First-principles data

cubic LiMnSb (F-43m); r²SCAN; volume: 22.4 Å³ per atom